DFT results

* amorphous InGaZnO4 of low density (4.75 g/cm³), O atom (bonded to 1 Ga and 2 Zn; 3.61 Å from the defect) at an O vacancy holding one H (charge +1; as H on metal; the missing O was bonded to 1 In and 2 Ga; nearest metals In at 2.0 Å, Ga at 2.7 Å, Ga at 2.9 Å, Zn at 3.2 Å and Zn at 3.3 Å): HSE06 on r2SCAN geometries (remark: such values missed their lab check; a learned potential made the glass; includes a lasting rearrangement of the glass) ¹⁷O quadrupolar coupling constant C_Q 5.38 MHz